Formula	Symmetry	Case	Functional	Remark	Result
(021) Ni3Sn surface	No. 59	NM calculation	r2SCAN	-	surface energy 1.64 J m⁻²
Li5O5Ta	No. 12	-	r2SCAN	-	bulk elastic modulus 110 GPa
GdInMg	No. 189	-	r2SCAN	-	enthalpy of formation -0.49 eV/atom
B4DyIr6	No. 191	-	r2SCAN	4f moments left out	magnetic moment per atom 0.00 μB/atom
AsCuPbS3	No. 31	-	DD-r2SCANH with spin-orbit coupling	-	excess of the smallest direct bandgap over the fundamental bandgap at the DD-r2SCANH level 0.02 eV
BiNbTi2	No. 131	-	a sum over the Fermi surface (r2SCAN on LDA's structure, without spin-orbit coupling)	-	root-mean-square Fermi speed ⟨v_F²⟩^(1/2) 2.37 10⁵ m/s; resistivity × mean free path (ρλ) 10.4 10⁻¹⁶ Ω m²; ρλ along the best axis 10.1 10⁻¹⁶ Ω m²; resistivity × electron MFP, worst axis 10.9 10⁻¹⁶ Ω m²; transport spin polarisation P_t (negative for minority spin) 0.00 %
Ni2V4O9	Cc	-	r2SCAN+U, with HSE06's ε∞	-	static dielectric constant 26.1
TaNb4C4	I4/m	-	r2SCAN	-	phonon-limited resistivity at room temperature along the most conductive direction (r2SCAN) 30.37 uOhm cm
Ag2Cs2F5	No. 74	-	r2SCAN+rVV10	-	enthalpy of formation -2.07 eV/atom
(111) La2O6PdZn surface	No. 14	-	r2SCAN	-	ionisation energy 6.04 eV
AgCdCuSiTe4	No. 82	-	HSE06	-	calculated band gap 1.48 eV
AlCNSi	No. 31	temperature: 300, grain: 20	Boltzmann equation in PET-MAD, on a structure that the potential relaxed and DFT didn't	-	orientationally averaged κ_ph at room temperature from the BTE with MLIP force constants 223.60 W m⁻¹ K⁻¹; κ_ph at room temperature along the most thermally conductive direction, from the BTE using a machine learning potential (MLP) 249.23 W m⁻¹ K⁻¹; lattice thermal conductivity along the least conductive direction at room temperature (BTE, machine-learned potential) 204.58 W m⁻¹ K⁻¹; lattice thermal conductivity anisotropy ratio κ_max/κ_min at room temperature (BTE, machine-learned potential) 1.22; average isotopically pure lattice thermal conductivity at room temperature (BTE, machine-learning potential) 228.57 W m⁻¹ K⁻¹; average phonon linewidth as a percentage of frequency at room temperature from a BTE calculation with a machine learning potential (MLP) 0.21 %
BeCdP4Sn2	No. 82	-	QSGW	-	minimum vertical gap E_g,dir in qsGW 1.82 eV
Zr3Hg	Pm-3n	-	the Boltzmann equation for a metal (r2SCAN, scaled by Ziman's formula, with PBEsol's spin-orbit correction)	-	electrical resistivity due to phonon scattering at 77 K in the Ziman approximation, using r2SCAN with any correction for spin-orbit interaction 5.14 uOhm cm
Bi3Te2S2	C2/m	-	r2SCAN	-	average volume per atom 33.7 Å^3/atom
(1-11) ordered SnTe0.25S0.75 surface	No. 2	-	r2SCAN+rVV10	-	surface energy 0.33 J m⁻²